First-principles data

Q: What does DFT-r2SCAN give for a (100) film of Fe10Si (about 10 Å thick)?
A: The electron work function is 3.89 eV.

Task: estimate the HISS result for AgCu$_{5}$ (010) (Cmmm, orthorhombic) (film 5.5 angstroms in thickness).
Answer: electron work function 4.40 eV

Q: What does PBEsol+D3 give for a sheet of GeSeTe (Pmm2, orthorhombic) (5 ML) (remark: doubtful)?
A: The electron work function is 4.59 eV.

Q: What does DFT-PBEsol give for TaPd$_{5}$Al$_{4}$ (101) (P4/mmm, tetragonal) (film 5.8 angstroms in thickness)?
A: The electron work function is 4.29 eV.

Task: estimate the r2SCAN+D3(BJ)+SOC result for KPtF$_{6}$ (11$\bar{2}$0) (R$\bar{3}$m, rhombohedral) (film 7.6 angstroms in thickness).
Answer: electron work function 8.43 eV

Task: estimate the DFT-HSE06 result for a (001) film of Au2SnBi (about 8 Å thick ({10-10} on the underlying hexagonal axes), with Sb for the outermost Bi).
Answer: electron work function 4.96 eV

Q: What does TM give for Co$_{3}$Pd (100) (I4/mmm, tetragonal) (film 7.2 angstroms in thickness)?
A: The electron work function is 4.66 eV.

Q: What does AM05 give for Sn$_{3}$P$_{4}$ (11$\bar{2}$0) (R$\bar{3}$m, rhombohedral) (film 4.1 angstroms in thickness)?
A: The electron work function is 4.46 eV.

Q: What does WC give for ZrTi$_{2}$Nb$_{6}$ (001) (C2/m, monoclinic) (film 14.0 angstroms in thickness)?
A: The electron work function is 4.01 eV.

Task: estimate the rMS-RPBEl result for TiB (100) (Cmcm, orthorhombic) (film 4.9 angstroms in thickness).
Answer: electron work function 3.70 eV

Q: What does optB88-vdW give for MnIr$_{2}$Al$_{4}$ (0001) (R$\bar{3}$m, rhombohedral) (film 6.7 angstroms in thickness)?
A: The electron work function is 4.00 eV.

Q: What does DFT-HSE06 give for Mg$_{2}$Ga$_{2}$Al$_{3}$ (100) (C2/m, monoclinic) (film 14.2 angstroms in thickness)?
A: The electron work function is 4.01 eV.